Simulation summary

MS0 run on SrHF in P4/nmm, No. 129, (100) surface plane, 14.3-Å-thick slab finished: conduction band minimum below the vacuum level = 0.58 eV
GAM run on Ti6VRh5 in Cmmm, (010) surface, 19.3 Å film finished: electron work function = 4.15 eV
hybrid DFT (HSE06) run on Mg2MnGaN4 in Pmn2_1, No. 31 finished: cell length a = 6.358 Å, unit-cell edge length b = 5.698 Å, lattice parameter c = 5.133 Å, calculated density = 4.096 g cm⁻³, average nearest-neighbor distance = 1.857 Å, minimum atomic pair distance r_min = 1.754 Å
DFT (PBEsol) run on BaEuH2Cl2 in Imma, No. 74 finished: bulk elastic modulus = 40 GPa
DFT (r2SCAN) run on Sc5IrIn4 in P4/mmm finished: total magnetic moment per atom = 0.05 μ_B/atom
DFT (PBEsol) run on ordered Sn0.4Ge0.6 in C2, No. 5, In dopant on a Sn site (In(Sn)) (next to 2 Ge and 2 Sn), 1-in-12 replacement finished: substitution energy = 0.35 eV
DFT (PBEsol) run on Co2N in P-31m finished: cell length a = 4.627 Å, lattice parameter c = 4.234 Å, calculated density = 8.367 g cm⁻³, average nearest-neighbor distance = 1.870 Å, minimum atomic pair distance r_min = 1.869 Å [experiment: Co2N (Pnnm): density 7.66 g/cm³ (X-ray density)]
hybrid DFT (HSE06) run on KLiSO4 in P31c, Cd substituting for Li, 1 in 6 finished: cell length a = 5.267 Å, lattice parameter c = 8.626 Å, average distance from the dopant site to its 4 nearest neighbors = 2.388 Å, change in cell volume per atom = 3.141 %
SevenNet-0 (machine-learned potential) run on ordered Hf0.875Ti0.125C in C2/m, No. 12, Nb dopant on a Hf site (Nb(Hf)) (site 4 of 4), 1-in-14 replacement finished: substitution energy = 0.58 eV
HSEsol run on Y3Ge2Si2 in C2/m, No. 12, (001) surface plane, 13.4-Å-thick slab (remark: doubtful: it includes the strain energy of another functional's geometry) finished: surface energy = 1.15 J m-2
hybrid DFT (HSE06) run on CaHgSn in P63mc, (10-10) surface, 12.5 Å film finished: DOS near EF (about ±0.2 eV) = 0.312 states/eV per atom
DFT (PBEsol) run on CrIrCo2 in Cmcm finished: cell length a = 5.101 Å, unit-cell edge length b = 8.775 Å, lattice parameter c = 4.016 Å, calculated density = 13.38 g cm⁻³, average nearest-neighbor distance = 2.461 Å, minimum atomic pair distance r_min = 2.442 Å